Calculated properties

* molecular O2 interstitial defect in amorphous GaZnO (Ga/Zn = 1/2), charge -2, as a peroxide ion, with O bonded to Zn at 1.98 Å, Zn at 2.03 Å, and O bonded to Zn at 1.91 Å, Zn at 2.01 Å: r2SCAN meta-GGA (remark: a learned potential made the glass) interatomic distance in the O–O bond 1.464 Å, highest harmonic wavenumber of the defect with the host atoms frozen 932 cm⁻¹, mean atoms-in-molecules (AIM) charge of that oxygen -0.70 e
* N2H4 on bare C-type (bixbyite) In2O3(111), adsorbed without dissociation, 0.56/nm²: r²SCAN+rVV10 E_def(surface) 0.16 eV, adsorbate deformation energy 0.09 eV, interaction energy of the deformed adsorbate and surface -1.83 eV, adsorption energy contribution from nonlocal vdW correlation -0.23 eV, change in vibrational zero-point energy (ZPE) due to adsorption 0.09 eV, harmonic wavenumber of the highest-frequency adsorbate mode 3525 cm⁻¹